## Ni2PbGa2 [P63/mmc, no. 194]
PBEsol results
formation energy from the elements: -0.1 eV atom⁻¹